Simulation summary

compound & case & functional & remark & core-level N 1s binding-energy shift (relative to N bonded to 2 C in gaseous pyridine) [eV] & initial-state part of the N 1s shift (relative to N bonded to 2 C in gaseous pyridine) [eV] & final-state (screening) part of the N 1s shift (relative to N bonded to 2 C in gaseous pyridine) [eV] \\
\hline
α-cristobalite SiO2(101) with 4.9 single silanols per nm² & N atom (in a molecule with no bond to the surface; bonded to 2 C; accepting an H bond from O) of intact adsorbed pyridine, coverage 0.61 per nm² & r2SCAN ΔSCF on r2SCAN+rVV10 geometries & not checked against measurements & 0.47 & 1.30 & -0.83 \\